First-principles data

α-cristobalite SiO2(101) with 4.9 Si-CH3 per nm², recoil ejection of CH3 from the surface, kick along the outward normal to the group CH3 as a whole, which has 1 C-Si bond to the surface and whose C lies 0.70 Å below the highest atom, 1.63 nm² cell at 0 K, one trajectory after a recoil of 4.817 eV; r²SCAN molecular dynamics; outward normal displacement Δz of CH<sub>3</sub> at 6.97 fs 0.520 Å; outward normal displacement Δz of CH<sub>3</sub> at 16.66 fs 1.07 Å; outward normal displacement Δz of CH<sub>3</sub> at 28.66 fs 1.52 Å; outward normal displacement Δz of CH<sub>3</sub> at 48.16 fs 2.01 Å